Simulation summary

Crystal & Case & Theory & Remark & ν̃_harm [cm⁻¹] & Harmonic frequency with H replaced by D [cm⁻¹] \\
\hline
amorphous SiO2 surface model (OH coverage = 4.1 nm⁻²) & band of the O-H stretch of hydrogen-bonded OH bonded to Si (one mode per cell) at the reacting site after the step O-H* + SiMe3Cl → O-SiMe2Cl* + CH4, in-plane cell area of 1.5 nm² & r²SCAN+rVV10 & such values missed their lab check in r2SCAN+rVV10; one small patch, and a learned potential made the glass; the product may have lower forms & 3583 & 2611 \\